Calculated properties

When ordered Zn0.25Cd0.75As2 (space group C222) is calculated with DFT (PBEsol), the VRH shear modulus G is 22.30 GPa, the modulus of elasticity (Hill average) is 57.80 GPa, the frequency of the highest optical mode at Γ in the computed cell is 253.3 cm^-1, the CdAs2–ZnAs2 mixing energy (I4122 endmembers as reference) is 1.924 meV/atom, the Poisson's ratio ν_H in the Hill approximation is 0.296 and the longitudinal acoustic velocity (polycrystalline average) is 3.618 km/s. When ordered Sc0.25Ga0.25Al0.5N (space group Pmm2) is calculated with DFT (PBEsol), the VRH shear modulus G is 171.1 GPa and the modulus of elasticity (Hill average) is 412.8 GPa.